Calculated properties

[PBE+SOC] orthorhombic K₂Sr₈Si₃S₅ in Fmm2, at p = 1.5 GPa (remark: doubtful: the average over energy may be far from the value at the Fermi level itself, and can even change the other way): electronic DOS in a window of about ±0.4 eV centered on the Fermi energy = 0.465 states/eV per atom